First-principles data

an antiparallel bilayer of GaSe-type AlS on GaS in AbbA CbbC stacking, sites lettered from the bottom, anions in capitals, strained to a common lattice
functional: LDA
remark: not checked against measurements
energy relative to AbbA BaaB stacking: 4.54 meV per unit cell
interlayer spacing between the facing atomic planes: 3.046 Å
electrostatic potential step (vacuum above minus below): 55.8 mV
interlayer shear mode of rigid layers: 18.1 cm-1
interlayer breathing mode of rigid layers: 32.5 cm-1

antiparallel bilayer of GaSe-type InS midway between AbbA BaaB and AbbA CbbC stacking, registry given bottom first, anions in caps
functional: HSE06-D3(BJ) on r²SCAN+rVV10 geometries
remark: not checked against measurements; sensitive to the layer spacing, which this method didn't relax
energy relative to AbbA BaaB stacking: 25.69 meV per unit cell